Computed values

With DFT (PBEsol), we obtain for Nb on Al's site at the 1/2⟨110⟩ 60° dislocation in Al [Fm-3m] (Burgers vector 1/2⟨110⟩, line along ⟨110⟩, glide plane (111), one defect per 8.5 Å of line) (remark: the same calculation in r2SCAN missed its lab check; only the best place tried, as it's hardly bound or is repelled) a binding energy to the dislocation (positive if they attract) of -0.02 eV.
With binary-encounter-Bethe (BEB) theory on G0W0 levels//ωB97X-D3(BJ), we obtain for gaseous GaH(NH2) (name: amidohydridogallium) (remark: not checked against measurements) a total electron-impact ionization cross section at 10 eV of 0.291 Å², a total electron-impact ionization cross section at 12 eV of 0.801 Å², a total electron-impact ionization cross section at 15 eV of 1.67 Å², a total electron-impact ionization cross section at 20 eV of 3.11 Å², a total electron-impact ionization cross section at 30 eV of 4.95 Å² and a total electron-impact ionization cross section at 50 eV of 6.42 Å².
Calculations on interstitial H near the interfaces of the HfO2/SiO2/Si(001) structure (1.3 Å inside amorphous SiO2 from interface 1 between SiO2 and the upper (001) surface of Si, coordinated by 1 Si (q = +1) or 1 Si (q = -1)) with HISS (remark: one site in one model; its rebonding leaves an atom further out short of a bond; not converged with the cell's size; the same calculation in HSE06 missed its lab check) yield a transition level above valence band of Si (+1/-1) of 0.36 eV.
With r2SCAN on r2SCAN+rVV10 geometries, we obtain for the Hf_Ti defect at a head-to-tail 90° (101) domain wall in tetragonal PbTiO3 (q = 0, defect site (0.5, 0.5, 0.5) in the nonpolar parent cell, 89 Å² of wall per defect) (remark: not checked against measurements; a lower bound) a highest overall climb for the wall to pass the defect (easier direction) of 0.179 eV, a highest overall climb for the wall to pass the defect (harder direction) of 0.179 eV and a barrier for the same area of wall without the defect of 0.047 eV.